Calculated properties

r2SCAN meta-GGA predicts that SiGe (F-43m) with a substitutional vanadium concentration of 1.5×10²¹ cm⁻³ (6.25% of the germanium sublattice) (neutral dopants arranged periodically in an ordered alloy, fixed undoped r2SCAN cell, without spin-orbit interaction) (remark: not checked against measurements) has a mean energy of the minority-spin V d level in the valence band (above the valence band edge) of -0.40 eV, a bottom of the minority-spin V d level in the valence band (above the valence band edge) of -0.85 eV, a top of the minority-spin V d level in the valence band (above the valence band edge) of -0.07 eV, a filling of the minority-spin V d level in the valence band of 87 % and a share on V of the minority-spin V d level in the valence band of 28 %.